Computed values

CaZnGe2N4 (I-4), at 300 K by r2SCAN -> lattice thermal conductivity 13 W/(m·K), κ$_{lat}$ without phonon-isotope scattering 13 W/(m·K), lattice thermal conductivity κ$_{L}$ for 100 nm grains 6.9 W/(m·K), thermal diffusivity α (lattice only) 5.3 mm²/s, volumetric heat capacity at constant volume 2.43 MJ/(m³ K), anharmonic phonon line width in % of frequency (heat-capacity-weighted average) 1.5
trigonal Ca$_{2}$SF$_{2}$ (P-3m1), 300 K by r2SCAN -> lattice thermal conductivity 6.6 W/(m·K), κ$_{lat}$ without phonon-isotope scattering 6.7 W/(m·K), lattice thermal conductivity κ$_{L}$ for 100 nm grains 5.2 W/(m·K), thermal diffusivity α (lattice only) 3.1 mm²/s, volumetric heat capacity at constant volume 2.16 MJ/(m³ K), anharmonic phonon line width in % of frequency (heat-capacity-weighted average) 2.2
IrGe4 (P3121), at 600 K by r2SCAN (remark: metallic, and in good metals electrons carry most of the heat; the lattice part leaves out scattering by electrons, so may be too high) -> lattice thermal conductivity along the a axis 2.2 W/(m·K), κ$_{ph}$ ∥ b 2.2 W/(m·K), LTC along the c-axis 2.5 W/(m·K)
tetragonal indium aluminum molybdenum oxide (InAlMoO$_{6}$) (P4$_{2}$nm), 300 K by r2SCAN -> lattice thermal conductivity along the a axis 8.2 W/(m·K), κ$_{ph}$ ∥ b 8.2 W/(m·K), LTC along the c-axis 6.7 W/(m·K)
DyCl3 (Cmcm), at 300 K by r²SCAN+rVV10 -> lattice thermal conductivity along the a axis 5.3 W/(m·K), κ$_{ph}$ ∥ b 0.93 W/(m·K), LTC along the c-axis 3.3 W/(m·K)
rhombohedral cobalt aluminum oxide (Co$_{5}$AlO$_{8}$) (R-3m), 600 K by r²SCAN+U -> lattice thermal conductivity 22 W/(m·K), κ$_{lat}$ without phonon-isotope scattering 22 W/(m·K), lattice thermal conductivity κ$_{L}$ for 100 nm grains 13 W/(m·K), thermal diffusivity α (lattice only) 5.5 mm²/s, volumetric heat capacity at constant volume 3.95 MJ/(m³ K), anharmonic phonon line width in % of frequency (heat-capacity-weighted average) 1.0
trigonal strontium magnesium antimonide (SrMg$_{2}$Sb$_{2}$) (P-3m1), 600 K by r²SCAN+rVV10 -> lattice thermal conductivity 3.7 W/(m·K), κ$_{lat}$ without phonon-isotope scattering 3.7 W/(m·K), lattice thermal conductivity κ$_{L}$ for 100 nm grains 2.8 W/(m·K), thermal diffusivity α (lattice only) 2.7 mm²/s, volumetric heat capacity at constant volume 1.36 MJ/(m³ K), anharmonic phonon line width in % of frequency (heat-capacity-weighted average) 2.2
monoclinic CaMnGe$_{2}$O$_{6}$ (C2/c), 600 K by r²SCAN+U -> lattice thermal conductivity 2.6 W/(m·K), κ$_{lat}$ without phonon-isotope scattering 2.6 W/(m·K), lattice thermal conductivity κ$_{L}$ for 100 nm grains 2.3 W/(m·K), thermal diffusivity α (lattice only) 0.84 mm²/s, volumetric heat capacity at constant volume 3.06 MJ/(m³ K), anharmonic phonon line width in % of frequency (heat-capacity-weighted average) 4.5
hexagonal RbSnIO$_{6}$ (P6$_{3}$22), 300 K by r2SCAN -> lattice thermal conductivity 4.7 W/(m·K), κ$_{lat}$ without phonon-isotope scattering 4.8 W/(m·K), lattice thermal conductivity κ$_{L}$ for 100 nm grains 3.5 W/(m·K), thermal diffusivity α (lattice only) 2.6 mm²/s, volumetric heat capacity at constant volume 1.80 MJ/(m³ K), anharmonic phonon line width in % of frequency (heat-capacity-weighted average) 1.3
tetragonal ordered Cd$_{0.75}$Zn$_{0.25}$Te (I-42m), 300 K by r²SCAN+rVV10 -> lattice thermal conductivity 4.2 W/(m·K), κ$_{lat}$ without phonon-isotope scattering 4.3 W/(m·K), lattice thermal conductivity κ$_{L}$ for 100 nm grains 2.0 W/(m·K), thermal diffusivity α (lattice only) 3.4 mm²/s, volumetric heat capacity at constant volume 1.23 MJ/(m³ K), anharmonic phonon line width in % of frequency (heat-capacity-weighted average) 2.0
monoclinic iron(III) arsenate (P2$_{1}$/c), 300 K by r²SCAN+U -> lattice thermal conductivity along the a axis 4.6 W/(m·K), κ$_{ph}$ ∥ b 3.5 W/(m·K), LTC along the c-axis 5.6 W/(m·K)
D03-ordered Fe$_{3}$Co, 600 K by r2SCAN (remark: metallic, and in good metals electrons carry most of the heat; by PBEsol, their part is 130 W/(m K) at 300 K; the lattice part leaves out scattering by electrons, so may be too high) -> lattice thermal conductivity 38 W/(m·K), κ$_{lat}$ without phonon-isotope scattering 38 W/(m·K), lattice thermal conductivity κ$_{L}$ for 100 nm grains 29 W/(m·K), thermal diffusivity α (lattice only) 11 mm²/s, volumetric heat capacity at constant volume 3.53 MJ/(m³ K), anharmonic phonon line width in % of frequency (heat-capacity-weighted average) 0.50
orthorhombic BaGa$_{2}$Se$_{2}$S$_{2}$ (Cccm), 600 K by r²SCAN+rVV10 -> lattice thermal conductivity along the a axis 2.8 W/(m·K), κ$_{ph}$ ∥ b 1.2 W/(m·K), LTC along the c-axis 1.0 W/(m·K)
CaMgP2O7 (P-1), at 300 K by r2SCAN -> lattice thermal conductivity 2.2 W/(m·K), κ$_{lat}$ without phonon-isotope scattering 2.2 W/(m·K), lattice thermal conductivity κ$_{L}$ for 100 nm grains 1.9 W/(m·K), thermal diffusivity α (lattice only) 0.92 mm²/s, volumetric heat capacity at constant volume 2.36 MJ/(m³ K), anharmonic phonon line width in % of frequency (heat-capacity-weighted average) 3.2
ilmenite-type LiAsO3 (R-3), at 300 K by r2SCAN -> lattice thermal conductivity along the a axis 28 W/(m·K), κ$_{ph}$ ∥ b 28 W/(m·K), LTC along the c-axis 7.3 W/(m·K)
monoclinic neodymium erbium sulfide (NdEr$_{3}$S$_{6}$) (P2$_{1}$/m), 600 K by r2SCAN -> lattice thermal conductivity along the a axis 1.3 W/(m·K), κ$_{ph}$ ∥ b 2.2 W/(m·K), LTC along the c-axis 1.8 W/(m·K)